Simulation summary

[LAK on r²SCAN geometries] amorphous In-Ga-Zn-O (In:Ga:Zn = 1:3:6), Zn atom (bonded to 4 O; 2.95 Å from the defect) at an O vacancy holding two H (charge 0; as two H on metals; the missing O was bonded to 3 In and 1 Zn; nearest metals Zn at 2.3 Å, In at 2.3 Å, In at 2.4 Å, In at 2.5 Å and In at 3.0 Å) (remark: such values missed their lab check; a learned potential made the glass): nuclear quadrupole coupling constant C_Q of ⁶⁷Zn = 23.7 MHz
[PBEsol ΔSCF on r²SCAN+rVV10 geometries] amorphous Al2O3 bearing 7.2 OH groups per square nanometer, C atom (in a molecule with no bond to the surface; bonded to H, 2 C and Ru; C-C 1.43 to 1.51 Å, C-Ru 2.24 Å; one of 2 alike) of intact adsorbed tricarbonyl(1,3-cyclohexadiene)ruthenium, at a coverage of 0.90/nm² (remark: not checked against measurements; one small patch, and a learned potential made the glass; the surface is metastable, as it has a lower form): core-level C 1s binding-energy shift (relative to C bonded to H, 2 C and Ru in gaseous Ru(chd)(CO)3, C-C 1.43 to 1.51 Å, C-Ru 2.22 Å) = -0.32 eV